Computed values

We ran r2SCAN on r2SCAN+rVV10 geometries on reacted CH3F (split into CH3 (on Ta) and F (on Ta)) on clean cubic TaN(100) in a distorted geometry (adsorption density 0.65 nm⁻²) (remark: the thin slab distorts; the surface is metastable, as it has a lower form; other products may be lower) and found that its Φ (with adsorbate) is 3.71 eV.
We ran r2SCAN on r2SCAN+rVV10 geometries on intact adsorbed GeCl4 on clean TiN(100) (adsorption density 0.86 nm⁻²) (remark: partly dissociated, with a bond stretched by over 18%) and found that its Φ (with adsorbate) is 3.98 eV.